Calculated properties

We ran r2SCAN on CoTeCl in C2/m, no. 12 and found that its bandgap (r2SCAN, SOC not included) is 0.96 eV.